DFT results

At the r²SCAN+rVV10 level, the reaction O-H* + InMe3 → O-InMe2* + CH4 (first ligand exchange) on GaN(0001), with OH on three in four of the top Ga atoms and H2O on the rest (1.05 nm² cell) (remark: other bonds change too; the polar slab has an unscreened field) shows a ZPE(TS) − ZPE(adsorbed state) of -0.10 eV, a zero-point energy correction to the transition-state energy relative to the separated reactants of -0.05 eV, a ZPE(adsorbed state before reaction) − ZPE(separated reactants) of 0.04 eV and a ΔZPE of reaction (separated reactants → separated products) of 0.03 eV. According to r²SCAN+rVV10, the etch step (*N)(*O)2Si(NH2) + HF(g) + H2O(g) → (*O)2SiF(NH2) + *NH + H2O(g) (HF breaking the Si-N back bond, with H2O as the proton's relay) on a-Si2N2O (1.7 NH2 nm⁻², 3.4 OH nm⁻², 3.4 NH nm⁻²) (attack on the 1.72 Å bond of the Si with pre-reaction bonds to O (1.63, 1.64 Å) and N (1.71, 1.72 Å), in a cell of 1.18 nm²) (remark: one patch of a glass that a learned potential made; one site of one small amorphous model; the surface is metastable, as it has a lower form) has a zero-point vibrational energy (ZPVE) correction to the barrier height from the adsorbed state of -0.08 eV, a ZPE correction to the transition-state energy relative to the separated reactants of 0.09 eV and a change in zero-point energy on co-adsorption of the two molecules before they react of 0.17 eV.